First-principles data

With r²SCAN+rVV10, we obtain for the reaction O-H* + HfCl4 → O-HfCl3* + HCl (first ligand exchange) on α-quartz SiO2(10-10) with 7.6 vicinal silanols per nm² (1.31 nm² cell) (remark: this method missed its lab check on barriers; a lower path may exist) an activation energy with respect to the adsorbed reactant of 0.74 eV, an apparent barrier referenced to separated reactants of -0.27 eV, a reverse activation energy from the adsorbed products of 0.06 eV and a maximum uphill energy along the full pathway through desorption, from any state to any later one of 0.74 eV. Calculations on the etch step (*Si)3SiCl + Cl2(g) → (*Si)2SiCl2 + *SiCl (Cl2 breaking the Si-Si back bond) on H-terminated Si(111) with one H per top-layer Si atom (1.15 nm² cell) with rev-vdW-DF2//r²SCAN+rVV10 (remark: r2SCAN+rVV10 missed its lab check on barriers; a lower path may exist) yield a reaction barrier with respect to the adsorbed reactant of 0.89 eV, an energy of the TS referenced to the separated reactants of 0.64 eV and an overall activation energy, taken as the largest climb from any state to a later one of 0.89 eV.